Calculated properties

Within r2SCAN+rVV10, rhombohedral Na1 Sb1 Te2 (R-3m) is found to have an E_f of -0.5 eV atom⁻¹.
Within DFT (r2SCAN), an olivine-type Lu2ZnS4(101) slab is found to have a surface energy σ of 0.7 J/m².
Within DFT (r2SCAN), Sr2CuN2 (I4/mmm) is found to have a volume of 18 A^3/atom.
cubic Ca1 Gd2 O4 (Fd-3m) was studied in DFT (r2SCAN), where its phonon mean-free-path at a normalised accumulated thermal conductivity of 0.5 at 300 K (Peierls–Boltzmann equation, r²SCAN) equals 147.0 nm and its τ_4ph⁻¹/τ_tot⁻¹ for heat-carrying modes (r2SCAN-BTE, T = 300 K) equals 4.0 %.